Calculated properties

## Bi2 S5 Sr2 (P-3m1, no. 164)
DFT-HSE06 results
calculated smallest direct gap: 1.67 eV

## La1 O12 Sr3 Ta3 (R3m, no. 160)
DFT-HSE06 results
calculated smallest direct gap: 4.82 eV
calculated density: 7.58 g/cm^3
energy above the lowest-energy combination of other phases: 46 meV atom⁻¹

## Au2 Mg1 O4 Pt1 (C2/m, no. 12)
DFT-HSE06 results
calculated smallest direct gap: 1.84 eV
calculated band gap including spin-orbit coupling: 1.39 eV
calculated density: 11.02 g/cm^3
energy above the lowest-energy combination of other phases: -14 meV atom⁻¹

## Ag2 Cd1 Sn1 Te4 (I-4, no. 82)
DFT-HSE06 results
calculated smallest direct gap: 0.81 eV
calculated density: 5.81 g/cm^3
energy above the lowest-energy combination of other phases: -11 meV atom⁻¹